DFT results

According to rev-vdW-DF2//r²SCAN+rVV10, the reaction Ge2H5* → GeH2* + GeH3* (decomposition of an adsorbed fragment; the group's GeH3 moves to a surface Si atom that is two bonds from its site, and its Ge atom bonds to a surface Si atom that is three or more bonds from its site) at the two atoms of one dimer (Si-Ge2H5 and Si-H) on Si(001) 2×1 surface without co-adsorbates (slab model with a 2.36 nm² lateral cell) (remark: not checked against measurements; other bonds change too; the reference surface relaxed to a lower form; the surface rearranged as it relaxed) has a reaction energy of -0.19 eV.
According to RPBE//rev-vdW-DF2, the reaction SiCl* → Cl* + Si* on Si-terminated NiSi2(111) precovered with 15.6 Si per nm² (slab area 1.15 × 10⁻¹⁴ cm² per cell) (remark: not checked against measurements; the surface itself rearranges) has a reaction energy (each species adsorbed separately) of 0.23 eV.